Simulation summary

PBE0-D3(BJ)//ωB97X-D3(BJ) gives the gas-phase ion-pair formation e⁻ + SnFBr → SnBr⁺ + F⁻ + e⁻ (remark: not checked against measurements) a 0 K thermochemical limit for the reaction of 8.80 eV. CCSD(T)//ωB97X-D3(BJ) gives non-resonant production of the fragment ion pair N⁺ + OH⁻ by electron impact on gaseous N(OH) (remark: not checked against measurements) a 0 K thermochemical limit for the reaction of 15.64 eV. ωB97M-V//ωB97X-D3(BJ) gives electron ionization of gaseous Ni(CO)(PH₃) with neutral loss of Ni(CO) to leave PH₃⁺ and 2 free electrons (remark: not checked against measurements) a 0 K thermochemical limit for the reaction of 11.27 eV. B2GP-PLYP-D3(BJ)//ωB97X-D3(BJ) gives the gas-phase dissociative electron attachment e⁻ + TaF5(OMe2) → TaF4(OMe2)⁻ (as loosely held pieces) + F (remark: not checked against measurements) a 0 K thermochemical limit for the reaction of 5.07 eV. B2GP-PLYP-D3(BJ)//ωB97X-D3(BJ) gives dissociative ionization of gaseous CoHF₂ into CoHF + F⁺ + 2 e⁻ by electron impact (remark: not checked against measurements; spin-contaminated) a 0 K thermochemical limit for the reaction of 20.69 eV. CCSD(T)//ωB97X-D3(BJ) gives the electron-induced breakup of a free Si(CF₃) molecule into atomic silicon, the CF₃⁺ cation and 2 outgoing electrons (remark: not checked against measurements) a 0 K thermochemical limit for the reaction of 11.86 eV. PBE0-D3(BJ)//ωB97X-D3(BJ) predicts that the gas-phase dissociative ionization e⁻ + SnHEt3 → SnEt3⁺ + H + 2 e⁻ (remark: not checked against measurements) has a 0 K thermochemical limit for the reaction of 9.16 eV. ωB97M-V//ωB97X-D3(BJ) predicts that dissociative electron ionisation of an isolated IrH₂F₂ molecule into IrHF₂⁺, atomic hydrogen and 2 outgoing electrons (remark: not checked against measurements) has a 0 K thermochemical limit for the reaction of 12.96 eV. r2SCAN-D4//ωB97X-D3(BJ) gives dissociative electron attachment to gas-phase SiHFBrI yielding I⁻ and SiHFBr (remark: not checked against measurements) a 0 K thermochemical limit for the reaction of 0.12 eV. CCSD(T)//ωB97X-D3(BJ) predicts that dissociative electron ionisation of an isolated GeCl₂(NH₂)₂ molecule into GeCl(NH₂)₂⁺, atomic chlorine and 2 outgoing electrons (remark: not checked against measurements) has a 0 K thermochemical limit for the reaction of 10.94 eV. B2GP-PLYP-D3(BJ)//ωB97X-D3(BJ) predicts that dissociative electron ionisation of an isolated SiO(OH)₂ molecule into Si(OH)₂⁺, atomic oxygen and 2 outgoing electrons (remark: not checked against measurements) has a 0 K thermochemical limit for the reaction of 14.71 eV. ωB97M-V//ωB97X-D3(BJ) predicts that the gas-phase ion-pair formation e⁻ + SnCl2(OiPr) → SnCl(OiPr)⁺ + Cl⁻ + e⁻ (remark: not checked against measurements) has a 0 K thermochemical limit for the reaction of 7.30 eV.